Relaxed structures from a DFT study of Al(N(CH3)2)2(CH3) adsorbed on Al-terminated D023-ZrAl3(110)

They can include metastable forms and reference structures, such as a clean host or a free molecule. Learned potentials proposed many of the starting structures, and made any amorphous part.

A slab (Al67C5H15N2Zr18), relaxed in rev-vdW-DF2 with the first 48 atoms held:
107
Lattice="12.1265 0 0 -0.2084 12.1247 0 0 0 25" pbc="T T F"
Al 6.063 0 6
Al 0.993 1.01 6
Al 8.05 2.021 6
Al 2.979 3.031 6
Al 10.036 4.042 6
Al 4.966 5.052 6
Al -0.104 6.062 6
Al 6.952 7.073 6
Al 1.882 8.083 6
Al 8.938 9.094 6
Al 3.869 10.104 6
Al 10.925 11.114 6
Al 3.529 0.505 7.417
Zr 10.662 1.439 7.417
Zr 5.437 2.602 7.417
Al 0.444 3.537 7.417
Al 7.502 4.546 7.417
Zr 2.508 5.481 7.417
Zr 9.41 6.644 7.417
Al 4.416 7.579 7.417
Al 11.474 8.588 7.417
Zr 6.481 9.523 7.417
Zr 1.256 10.685 7.417
Al 8.389 11.62 7.417
Al 6.063 0 8.834
Al 0.993 1.01 8.834
Al 8.05 2.021 8.834
Al 2.979 3.031 8.834
Al 10.036 4.042 8.834
Al 4.966 5.052 8.834
Al -0.104 6.062 8.834
Al 6.952 7.073 8.834
Al 1.882 8.083 8.834
Al 8.938 9.094 8.834
Al 3.869 10.104 8.834
Al 10.925 11.114 8.834
Zr 3.451 0.581 10.25
Al 10.584 1.516 10.25
Al 5.515 2.525 10.25
Zr 0.522 3.46 10.25
Zr 7.423 4.623 10.25
Al 2.43 5.558 10.25
Al 9.488 6.567 10.25
Zr 4.495 7.502 10.25
Zr 11.396 8.665 10.25
Al 6.403 9.599 10.25
Al 1.334 10.608 10.25
Zr 8.467 11.543 10.25
Al 3.869 10.107 11.549
Al 8.045 2.022 11.557
Al 10.038 4.048 11.583
Al 12.019 6.059 11.587
Al 1.888 8.078 11.585
Al 5.851 12.12 11.642
Al 1.018 1.031 11.724
Al 2.971 3.01 11.725
Al 4.977 5.058 11.717
Al 6.943 7.066 11.699
Al 8.95 9.116 11.727
Al 10.929 11.118 11.685
Zr 10.661 1.464 13.034
Zr 2.49 5.474 13.044
Zr 1.273 10.67 13.042
Zr 5.454 2.589 13.05
Zr 9.404 6.653 13.062
Zr 6.459 9.521 13.073
Al 3.513 0.531 13.412
Al 0.512 3.47 13.419
Al 7.44 4.608 13.393
Al 4.462 7.485 13.357
Al 8.447 11.562 13.385
Al 11.382 8.671 13.474
Al 8.064 2.057 14.176
Al 10.041 4.06 14.233
Al 12.014 6.066 14.239
Al 1.869 8.066 14.232
Al 3.856 10.04 14.165
Al 6.107 0.015 14.432
Al 10.954 11.161 14.449
Al 1.023 1.018 14.546
Al 2.979 2.997 14.547
Al 4.967 5.047 14.529
Al 6.923 7.046 14.471
Al 8.901 9.087 14.693
Al 6.524 9.814 16.11
N 6.035 11.763 16.402
H 8.137 0.591 16.626
N 8.452 9.388 16.628
H 3.97 11.223 16.578
H 9.355 11.313 16.735
H 4.547 0.789 16.989
H 7.916 7.344 16.962
C 7.16 0.543 17.125
C 4.712 11.877 17.062
H 6.744 1.567 17.151
H 4.323 8.933 17.205
C 9.292 10.385 17.319
H 5.585 7.714 17.35
C 8.52 8.14 17.424
C 5.399 8.799 17.404
H 9.561 7.775 17.477
H 10.319 9.997 17.452
H 4.776 11.591 18.126
H 7.309 0.207 18.168
H 8.887 10.624 18.319
H 8.144 8.308 18.448
H 5.575 9.108 18.451

A slab (Al67C5H15N2Zr18), relaxed in rev-vdW-DF2 with the first 48 atoms held:
107
Lattice="12.1265 0 0 -0.2084 12.1247 0 0 0 25" pbc="T T F"
Al 6.063 0 6
Al 0.993 1.01 6
Al 8.05 2.021 6
Al 2.979 3.031 6
Al 10.036 4.042 6
Al 4.966 5.052 6
Al -0.104 6.062 6
Al 6.952 7.073 6
Al 1.882 8.083 6
Al 8.938 9.094 6
Al 3.869 10.104 6
Al 10.925 11.114 6
Al 3.529 0.505 7.417
Zr 10.662 1.439 7.417
Zr 5.437 2.602 7.417
Al 0.444 3.537 7.417
Al 7.502 4.546 7.417
Zr 2.508 5.481 7.417
Zr 9.41 6.644 7.417
Al 4.416 7.579 7.417
Al 11.474 8.588 7.417
Zr 6.481 9.523 7.417
Zr 1.256 10.685 7.417
Al 8.389 11.62 7.417
Al 6.063 0 8.834
Al 0.993 1.01 8.834
Al 8.05 2.021 8.834
Al 2.979 3.031 8.834
Al 10.036 4.042 8.834
Al 4.966 5.052 8.834
Al -0.104 6.062 8.834
Al 6.952 7.073 8.834
Al 1.882 8.083 8.834
Al 8.938 9.094 8.834
Al 3.869 10.104 8.834
Al 10.925 11.114 8.834
Zr 3.451 0.581 10.25
Al 10.584 1.516 10.25
Al 5.515 2.525 10.25
Zr 0.522 3.46 10.25
Zr 7.423 4.623 10.25
Al 2.43 5.558 10.25
Al 9.488 6.567 10.25
Zr 4.495 7.502 10.25
Zr 11.396 8.665 10.25
Al 6.403 9.599 10.25
Al 1.334 10.608 10.25
Zr 8.467 11.543 10.25
Al 6.059 0.002 11.55
Al 8.054 2.022 11.581
Al 10.034 4.037 11.581
Al 12.021 6.066 11.55
Al 1.881 8.085 11.629
Al 3.867 10.105 11.629
Al 1.014 1.008 11.721
Al 2.966 3.019 11.714
Al 4.973 5.076 11.721
Al 6.928 7.065 11.721
Al 8.95 9.107 11.714
Al 10.927 11.093 11.721
Zr 5.451 2.616 13.037
Zr 2.482 5.478 13.043
Zr 9.396 6.63 13.037
Zr 6.484 9.549 13.043
Zr 10.672 1.43 13.055
Zr 1.287 10.655 13.102
Al 3.502 0.561 13.333
Al 11.417 8.614 13.333
Al 0.517 3.444 13.408
Al 7.421 4.625 13.428
Al 4.386 7.608 13.427
Al 8.483 11.549 13.407
Al 6.144 0.046 14.164
Al 8.064 2.038 14.228
Al 10.02 4.027 14.228
Al 11.978 5.981 14.164
Al 1.758 7.993 14.406
Al 3.957 10.229 14.406
Al 1.016 1 14.545
Al 2.982 3.017 14.538
Al 4.949 5.098 14.539
Al 6.906 7.089 14.54
Al 8.952 9.091 14.537
Al 10.936 11.092 14.545
Al 1.787 10.164 16.205
H 3.473 0.425 16.335
H 11.552 8.648 16.333
N 1.518 8.204 16.388
N 3.742 10.464 16.388
H 5.175 0.059 16.731
H 11.945 6.954 16.734
H 3.39 7.237 16.731
H 4.736 8.607 16.73
C 0.137 8.006 16.876
C 3.92 11.848 16.876
H 1.967 6.286 17.168
C 2.39 7.307 17.175
C 4.652 9.605 17.174
H 5.667 10.043 17.167
H 1.221 0.043 17.682
H 11.898 10.91 17.681
C 0.861 11.075 17.705
H 0.071 8.239 17.953
H 3.689 11.91 17.954
H 2.476 7.643 18.224
H 4.317 9.515 18.223
H 1.224 10.717 18.685

A slab (Al67C5H15N2Zr18), relaxed in rev-vdW-DF2 with the first 48 atoms held:
107
Lattice="12.1265 0 0 -0.2084 12.1247 0 0 0 25" pbc="T T F"
Al 6.063 0 6
Al 0.993 1.01 6
Al 8.05 2.021 6
Al 2.979 3.031 6
Al 10.036 4.042 6
Al 4.966 5.052 6
Al -0.104 6.062 6
Al 6.952 7.073 6
Al 1.882 8.083 6
Al 8.938 9.094 6
Al 3.869 10.104 6
Al 10.925 11.114 6
Al 3.529 0.505 7.417
Zr 10.662 1.439 7.417
Zr 5.437 2.602 7.417
Al 0.444 3.537 7.417
Al 7.502 4.546 7.417
Zr 2.508 5.481 7.417
Zr 9.41 6.644 7.417
Al 4.416 7.579 7.417
Al 11.474 8.588 7.417
Zr 6.481 9.523 7.417
Zr 1.256 10.685 7.417
Al 8.389 11.62 7.417
Al 6.063 0 8.834
Al 0.993 1.01 8.834
Al 8.05 2.021 8.834
Al 2.979 3.031 8.834
Al 10.036 4.042 8.834
Al 4.966 5.052 8.834
Al -0.104 6.062 8.834
Al 6.952 7.073 8.834
Al 1.882 8.083 8.834
Al 8.938 9.094 8.834
Al 3.869 10.104 8.834
Al 10.925 11.114 8.834
Zr 3.451 0.581 10.25
Al 10.584 1.516 10.25
Al 5.515 2.525 10.25
Zr 0.522 3.46 10.25
Zr 7.423 4.623 10.25
Al 2.43 5.558 10.25
Al 9.488 6.567 10.25
Zr 4.495 7.502 10.25
Zr 11.396 8.665 10.25
Al 6.403 9.599 10.25
Al 1.334 10.608 10.25
Zr 8.467 11.543 10.25
Al 8.049 2.025 11.587
Al 10.034 4.05 11.579
Al 12.014 6.064 11.579
Al 1.878 8.084 11.587
Al 3.877 10.104 11.589
Al 5.855 12.116 11.589
Al 1.014 1.034 11.722
Al 2.956 3.01 11.722
Al 4.955 5.044 11.676
Al 6.945 7.056 11.719
Al 8.955 9.101 11.718
Al 10.933 11.126 11.675
Zr 10.652 1.475 13.037
Zr 5.442 2.569 13.031
Zr 2.473 5.491 13.038
Zr 1.29 10.681 13.031
Zr 9.399 6.655 13.128
Zr 6.494 9.51 13.074
Al 3.475 0.558 13.399
Al 0.497 3.485 13.424
Al 7.409 4.612 13.356
Al 4.473 7.506 13.416
Al 11.407 8.68 13.357
Al 8.462 11.566 13.414
Al 8.043 2.023 14.234
Al 10.012 4.048 14.224
Al 12.016 6.088 14.224
Al 1.88 8.09 14.234
Al 3.887 10.095 14.242
Al 5.864 12.107 14.242
Al 4.903 4.994 14.421
Al 10.982 11.179 14.42
Al 1.02 1.03 14.54
Al 2.961 3.005 14.54
Al 6.886 7.035 14.626
Al 8.974 9.163 14.624
Al 9.062 6.993 16.289
H 7.622 4.597 16.396
H 11.423 8.495 16.406
N 7.122 6.666 16.584
N 9.341 8.941 16.583
H 5.953 4.911 16.941
H 11.063 10.156 16.945
C 7.002 5.259 17.021
H 6.124 8.492 17.029
C 10.742 9.099 17.026
H 7.486 9.892 17.013
C 6.229 7.48 17.435
C 8.499 9.815 17.425
H 8.925 10.835 17.439
H 9.98 4.867 17.464
H 11.213 6.133 17.462
H 5.222 7.026 17.451
C 10.133 5.951 17.588
H 7.317 5.149 18.073
H 10.855 8.789 18.08
H 6.598 7.538 18.475
H 8.445 9.45 18.466
H 9.877 6.201 18.634

A slab (Al67C5H15N2Zr18), relaxed in rev-vdW-DF2 with the first 48 atoms held:
107
Lattice="12.1265 0 0 -0.2084 12.1247 0 0 0 25" pbc="T T F"
Al 6.063 0 6
Al 0.993 1.01 6
Al 8.05 2.021 6
Al 2.979 3.031 6
Al 10.036 4.042 6
Al 4.966 5.052 6
Al -0.104 6.062 6
Al 6.952 7.073 6
Al 1.882 8.083 6
Al 8.938 9.094 6
Al 3.869 10.104 6
Al 10.925 11.114 6
Al 3.529 0.505 7.417
Zr 10.662 1.439 7.417
Zr 5.437 2.602 7.417
Al 0.444 3.537 7.417
Al 7.502 4.546 7.417
Zr 2.508 5.481 7.417
Zr 9.41 6.644 7.417
Al 4.416 7.579 7.417
Al 11.474 8.588 7.417
Zr 6.481 9.523 7.417
Zr 1.256 10.685 7.417
Al 8.389 11.62 7.417
Al 6.063 0 8.834
Al 0.993 1.01 8.834
Al 8.05 2.021 8.834
Al 2.979 3.031 8.834
Al 10.036 4.042 8.834
Al 4.966 5.052 8.834
Al -0.104 6.062 8.834
Al 6.952 7.073 8.834
Al 1.882 8.083 8.834
Al 8.938 9.094 8.834
Al 3.869 10.104 8.834
Al 10.925 11.114 8.834
Zr 3.451 0.581 10.25
Al 10.584 1.516 10.25
Al 5.515 2.525 10.25
Zr 0.522 3.46 10.25
Zr 7.423 4.623 10.25
Al 2.43 5.558 10.25
Al 9.488 6.567 10.25
Zr 4.495 7.502 10.25
Zr 11.396 8.665 10.25
Al 6.403 9.599 10.25
Al 1.334 10.608 10.25
Zr 8.467 11.543 10.25
Al 8.049 2.018 11.528
Al 6.067 0 11.649
Al 10.039 4.045 11.584
Al -0.098 6.063 11.588
Al 1.879 8.075 11.586
Al 3.873 10.104 11.575
Al 0.994 1.01 11.69
Al 2.976 3.032 11.678
Al 4.986 5.073 11.73
Al 6.947 7.079 11.712
Al 8.949 9.119 11.731
Al 10.905 11.095 11.722
Zr 10.642 1.449 13.032
Zr 5.434 2.591 13.04
Zr 9.434 6.646 13.041
Zr 1.26 10.659 13.037
Zr 2.527 5.474 13.084
Zr 6.463 9.541 13.072
Al 3.488 0.523 13.349
Al 7.422 4.645 13.337
Al 0.466 3.493 13.372
Al 11.411 8.654 13.416
Al 8.41 11.589 13.431
Al 4.522 7.461 13.542
Al 8.056 2.084 14.121
Al 10.033 4.054 14.229
Al -0.091 6.072 14.243
Al 1.895 8.075 14.24
Al 3.867 10.078 14.207
Al 2.898 3.017 14.43
Al 6.053 0.052 14.47
Al 0.98 0.997 14.453
Al 7.005 7.094 14.519
Al 10.905 11.109 14.546
Al 8.953 9.126 14.555
Al 5.05 4.943 14.745
Al 4.96 2.338 16.013
H 7.563 3.949 16.279
N 5.93 0.624 16.447
H 7.861 1.543 16.561
N 5.476 4.207 16.61
H 3.979 11.574 16.805
H 2.782 1.131 16.955
C 6.88 4.377 17.029
C 7.252 0.789 17.09
C 3.261 2.108 17.111
H 2.464 2.867 17.054
H 7.135 5.448 17.14
H 7.61 11.966 17.082
H 3.563 4.815 17.328
H 5.512 10.812 17.307
C 4.96 11.768 17.259
C 4.617 4.849 17.632
H 4.905 5.911 17.745
H 7.062 3.883 18.002
H 7.14 1.122 18.138
H 3.616 2.139 18.161
H 5.012 0.011 18.287
H 4.722 4.359 18.616

A slab (Al67C5H15N2Zr18), relaxed in rev-vdW-DF2 with the first 48 atoms held:
107
Lattice="12.1265 0 0 -0.2084 12.1247 0 0 0 25" pbc="T T F"
Al 6.063 0 6
Al 0.993 1.01 6
Al 8.05 2.021 6
Al 2.979 3.031 6
Al 10.036 4.042 6
Al 4.966 5.052 6
Al -0.104 6.062 6
Al 6.952 7.073 6
Al 1.882 8.083 6
Al 8.938 9.094 6
Al 3.869 10.104 6
Al 10.925 11.114 6
Al 3.529 0.505 7.417
Zr 10.662 1.439 7.417
Zr 5.437 2.602 7.417
Al 0.444 3.537 7.417
Al 7.502 4.546 7.417
Zr 2.508 5.481 7.417
Zr 9.41 6.644 7.417
Al 4.416 7.579 7.417
Al 11.474 8.588 7.417
Zr 6.481 9.523 7.417
Zr 1.256 10.685 7.417
Al 8.389 11.62 7.417
Al 6.063 0 8.834
Al 0.993 1.01 8.834
Al 8.05 2.021 8.834
Al 2.979 3.031 8.834
Al 10.036 4.042 8.834
Al 4.966 5.052 8.834
Al -0.104 6.062 8.834
Al 6.952 7.073 8.834
Al 1.882 8.083 8.834
Al 8.938 9.094 8.834
Al 3.869 10.104 8.834
Al 10.925 11.114 8.834
Zr 3.451 0.581 10.25
Al 10.584 1.516 10.25
Al 5.515 2.525 10.25
Zr 0.522 3.46 10.25
Zr 7.423 4.623 10.25
Al 2.43 5.558 10.25
Al 9.488 6.567 10.25
Zr 4.495 7.502 10.25
Zr 11.396 8.665 10.25
Al 6.403 9.599 10.25
Al 1.334 10.608 10.25
Zr 8.467 11.543 10.25
Al -0.105 6.064 11.535
Al 6.066 0.007 11.585
Al 8.043 2.019 11.585
Al 10.029 4.039 11.564
Al 1.88 8.082 11.649
Al 3.866 10.1 11.579
Al 0.999 1.003 11.711
Al 2.959 3.01 11.73
Al 4.966 5.057 11.686
Al 6.938 7.062 11.711
Al 8.959 9.111 11.724
Al 10.918 11.088 11.734
Zr 10.642 1.437 13.043
Zr 2.478 5.481 13.035
Zr 9.414 6.635 13.034
Zr 6.485 9.543 13.039
Zr 5.42 2.617 13.076
Zr 1.285 10.666 13.079
Al 4.455 7.555 13.305
Al 0.525 3.429 13.39
Al 7.443 4.608 13.385
Al 8.459 11.554 13.42
Al 3.434 0.624 13.529
Al 11.473 8.614 13.457
Al 11.951 6.003 14.147
Al 6.062 0.012 14.236
Al 8.03 2.016 14.236
Al 10.008 4.022 14.19
Al 3.895 10.14 14.216
Al 4.991 5.107 14.434
Al 0.955 0.984 14.518
Al 6.936 7.077 14.512
Al 1.99 8.034 14.473
Al 8.963 9.095 14.547
Al 10.918 11.082 14.558
Al 3.003 3.153 14.766
Al 1.785 5.508 15.948
H 4.337 7.2 16.331
N 2.221 7.431 16.417
N 2.695 3.853 16.679
H 11.318 6.094 16.722
H 11.648 4.359 16.769
H 4.591 4.82 16.888
C -0.014 5.349 16.891
H 0.23 8.052 16.877
H 0.935 2.69 16.974
C 3.571 7.686 16.956
H 3.791 8.771 16.975
C 1.247 8.141 17.281
H 1.501 9.215 17.319
C 3.938 4.115 17.432
C 1.865 2.943 17.5
H 4.515 3.187 17.588
H 2.415 2.004 17.696
H 0.263 5.453 17.96
H 3.659 7.305 17.99
H 1.258 7.743 18.311
H 3.712 4.56 18.419
H 1.606 3.4 18.471
